Computed values

At the optB86b-vdW level, NaMgPO3 (Cmcm, orthorhombic) shows a calculated band gap of 0.00 eV.